Calculated properties

* monoclinic Ag3BiF6 (P21/c): a fit to the RPA's screening (on r²SCAN's bands) inverse range of the screening 1.36 Å⁻¹
* Li2Al2GeTe6 (C2): a fit to the RPA's screening (on r²SCAN's bands) inverse range of the screening 1.11 Å⁻¹
* monoclinic CsAgHfSe2S (P21/m): a fit to the RPA's screening (on r²SCAN's bands) inverse range of the screening 1.24 Å⁻¹
* Cd8Be3O11 (Cc): a fit to the RPA's screening (on r²SCAN's bands) inverse range of the screening 1.34 Å⁻¹
* orthorhombic CaBi2O(BO3)2 (Pnma): a fit to the RPA's screening (on r²SCAN's bands) inverse range of the screening 1.35 Å⁻¹
* trigonal Mg5Sn2Se3I8 (P-3m1): a fit to the RPA's screening (on r²SCAN's bands) inverse range of the screening 1.14 Å⁻¹
* orthorhombic Ba2CdAs2 (Cmc21): a fit to the RPA's screening (on r²SCAN's bands) inverse range of the screening 1.16 Å⁻¹
* triclinic Ag2CuPO4 (P1): a fit to the RPA's screening (on r²SCAN's bands) inverse range of the screening 1.41 Å⁻¹
* triclinic GeSeS (P-1): a fit to the RPA's screening (on r²SCAN's bands) inverse range of the screening 1.19 Å⁻¹
* tetragonal BeZnSi2As4 (I-4): a fit to the RPA's screening (on r²SCAN's bands) inverse range of the screening 1.23 Å⁻¹
* InAl4N5 (I-4): a fit to the RPA's screening (on r²SCAN's bands) inverse range of the screening 1.38 Å⁻¹
* alpha-zinc molybdate: a fit to the RPA's screening (on r²SCAN's bands) inverse range of the screening 1.32 Å⁻¹
* hexagonal LiPb3SiSe4Br3 (P63): a fit to the RPA's screening (on r²SCAN's bands) inverse range of the screening 1.15 Å⁻¹
* AlAsO4 (P3121): a fit to the RPA's screening (on r²SCAN's bands) inverse range of the screening 1.35 Å⁻¹
* rhombohedral MgWN2 (R3m): a fit to the RPA's screening (on r²SCAN's bands) inverse range of the screening 1.49 Å⁻¹
* rhombohedral Na2Ba5Mg3H18 (R-3): a fit to the RPA's screening (on r²SCAN's bands) inverse range of the screening 1.17 Å⁻¹
* trigonal CaCu2Se2 (P-3m1): a fit to the RPA's screening (on r²SCAN's bands) inverse range of the screening 1.30 Å⁻¹
* monoclinic magnesium sesquicarbide (C2/m): a fit to the RPA's screening (on r²SCAN's bands) inverse range of the screening 1.32 Å⁻¹
* gallium nitride: a fit to the RPA's screening (on r²SCAN's bands) inverse range of the screening 1.42 Å⁻¹
* monoclinic Ag3InF6 (P21/c): a fit to the RPA's screening (on r²SCAN's bands) inverse range of the screening 1.41 Å⁻¹
* tetragonal CdAl4As4Te (I-4): a fit to the RPA's screening (on r²SCAN's bands) inverse range of the screening 1.17 Å⁻¹
* BaGe4O9 (P321): a fit to the RPA's screening (on r²SCAN's bands) inverse range of the screening 1.37 Å⁻¹
* LiTlZnO3 (C2221): a fit to the RPA's screening (on r²SCAN's bands) inverse range of the screening 1.28 Å⁻¹
* hexagonal aluminum phosphide (P63): a fit to the RPA's screening (on r²SCAN's bands) inverse range of the screening 1.19 Å⁻¹
* trigonal ordered NaSe0.5S0.5 (P-3m1): a fit to the RPA's screening (on r²SCAN's bands) inverse range of the screening 1.13 Å⁻¹
* clinopyroxene zinc metasilicate: a fit to the RPA's screening (on r²SCAN's bands) inverse range of the screening 1.43 Å⁻¹
* tetragonal ordered Mg0.5Zn0.5SiP2 (I-4): a fit to the RPA's screening (on r²SCAN's bands) inverse range of the screening 1.22 Å⁻¹
* tetragonal ordered Mg0.2Hg0.8Se0.2S0.8 (I-4): a fit to the RPA's screening (on r²SCAN's bands) inverse range of the screening 1.18 Å⁻¹
* trigonal LaZnAsTe (P3m1): a fit to the RPA's screening (on r²SCAN's bands) inverse range of the screening 1.21 Å⁻¹
* Sn3O4F4 (Pbcn): a fit to the RPA's screening (on r²SCAN's bands) inverse range of the screening 1.39 Å⁻¹
* tetragonal Ba2CaO2I2 (I4/mmm): a fit to the RPA's screening (on r²SCAN's bands) inverse range of the screening 1.25 Å⁻¹
* triclinic YSiTe3 (P-1): a fit to the RPA's screening (on r²SCAN's bands) inverse range of the screening 1.17 Å⁻¹